- Sn3Te5Se (R3, #146): HSE computed band gap 0.0 eV
- KSrP (F-43m): vdW-DF2 Poisson's ratio (Hill average) 0.276, longitudinal speed of sound in a polycrystal 4.277 km/s, transverse speed of sound in a polycrystal 2.378 km/s, elastic Debye temperature 240.2 K